First-principles data

Mn2HfO6 (space group P-31m) was studied in r2SCAN+U, where its shear modulus equals 126 GPa and its Young's modulus equals 320 GPa.
CsTaO3 (space group P4mm) was studied in DFT-r2SCAN, where its shear modulus equals 35 GPa and its Young's modulus equals 90 GPa.
Within r2SCAN+rVV10, CuAu-ordered In$_{0.5}$Al$_{0.5}$As is found to have a shear modulus of 35 GPa and a Young's modulus of 91 GPa.
Ag4 Br8 Li2 Pb1 (space group No. 164) was studied in r2SCAN+rVV10, where its shear modulus equals 12 GPa and its Young's modulus equals 31 GPa.
Within DFT-r2SCAN, Li6 Mg2 O30 Sb5 Ta5 (space group No. 1) is found to have a shear modulus of 107 GPa and a Young's modulus of 258 GPa.
Dy1 Mg2 Zn1 (space group No. 216) was studied in DFT-r2SCAN, where its shear modulus equals 33 GPa and its Young's modulus equals 83 GPa.
Within DFT-r2SCAN, Pd5 Se6 Tl2 (space group No. 136) is found to have a shear modulus of 12 GPa and a Young's modulus of 34 GPa.
Nb2 S6 Ta1 Tl2 (space group No. 155) was studied in r2SCAN+rVV10, where its shear modulus equals 37 GPa and its Young's modulus equals 93 GPa.
Li1 O4 Pb1 Tl1 (space group No. 74) was studied in DFT-r2SCAN, where its shear modulus equals 39 GPa and its Young's modulus equals 101 GPa.
Mg2C (space group P42/mnm) was studied in DFT-r2SCAN, where its shear modulus equals 59 GPa and its Young's modulus equals 144 GPa.
Sc4Pt3AuHg4 (space group P4mm) was studied in DFT-r2SCAN, where its shear modulus equals 47 GPa and its Young's modulus equals 126 GPa.
Within DFT-r2SCAN, Ni1 Pb2 Pt1 (space group No. 164) is found to have a shear modulus of 39 GPa and a Young's modulus of 104 GPa.
Within DFT-r2SCAN, H3 Sc1 Ti1 (space group No. 129) is found to have a shear modulus of 67 GPa and a Young's modulus of 168 GPa.
Within DFT-r2SCAN, Br1 I1 Pd1 (space group No. 92) is found to have a shear modulus of 9 GPa and a Young's modulus of 20 GPa.
Within DFT-r2SCAN, Cs1 Dy1 Sb2 Te5 (space group No. 62) is found to have a shear modulus of 13 GPa and a Young's modulus of 32 GPa.
In1 Mg2 Sb1 Te2 (space group No. 156) was studied in r2SCAN+rVV10, where its shear modulus equals 16 GPa and its Young's modulus equals 42 GPa.